PBEsol+SOC run on EuPt5 [P6/mmm, #191] (remark: doubtful) finished: density of electronic states g(E) within roughly 0.2 eV on either side of the Fermi level = 1.647 states/eV per atom
r2SCAN+SOC run on MoWCu2Rh2 [Imm2, #44] finished: density of electronic states g(E) within roughly 0.2 eV on either side of the Fermi level = 0.968 states/eV per atom
DFT (PBEsol) run on Re5In [Cmmm, #65] finished: density of electronic states g(E) within roughly 0.2 eV on either side of the Fermi level = 0.992 states/eV per atom, arithmetic mean of the Voigt and Reuss shear moduli = 85.93 GPa, Young's modulus E in the Hill approximation = 235.2 GPa, ν (Hill average) = 0.368, longitudinal sound velocity v_l (polycrystalline) = 4.671 km s⁻¹, transverse elastic wave velocity in the polycrystal = 2.132 km s⁻¹
DFT-LDA run on Ni3Pt4Cu [P4/mmm, #123], +2% strain applied along the [001] axis finished: density of electronic states g(E) within roughly 0.2 eV on either side of the Fermi level = 1.507 states/eV per atom, spin polarization near E_F = -30.35 %, maximum atom-resolved spin moment = 0.588 μ_B, magneto-crystalline anisotropy energy per atom (positive values indicate an easy axis) = 0.228 meV atom⁻¹, MAE density (easy axis if positive) = 2.883 MJ/m³, orbital moment of the most magnetic element = 0.001 μ_B
DFT (PBEsol) run on Ta3Pd [Cmmm, #65], at a pressure of 8 GPa finished: density of electronic states g(E) within roughly 0.2 eV on either side of the Fermi level = 0.881 states/eV per atom, mean Fermi speed = 4.325 10⁵ m/s
r2SCAN meta-GGA run on Mg3LaY2Ag3 [Amm2, #38] finished: density of electronic states g(E) within roughly 0.2 eV on either side of the Fermi level = 0.801 states/eV per atom
DFT (PBEsol) run on RbIn2TiCl6 [R3, #146], +1.5% equibiaxial strain in (0001), other strain components zero finished: density of electronic states g(E) within roughly 0.2 eV on either side of the Fermi level = 0.686 states/eV per atom, spin polarization near E_F = 100 %, maximum atom-resolved spin moment = 0.870 μ_B, strain energy per atom = 1.688 meV atom⁻¹, average in-plane stress (tensile positive) = 0.673 GPa
r2SCAN+D3(BJ) run on 1T-TiTe2, -3% equibiaxial strain in (11-20), other strain components zero finished: density of electronic states g(E) within roughly 0.2 eV on either side of the Fermi level = 0.415 states/eV per atom, mean Fermi speed = 4.476 10⁵ m/s, average in-plane stress (tensile positive) = -2.912 GPa